We ran DFT (PBEsol) on Sb diffusion in bulk hcp Ru (remark: the same calculation in r2SCAN missed its lab check) and found that its Sb_Ru–V_Ru pair migration barrier is 2.65 eV.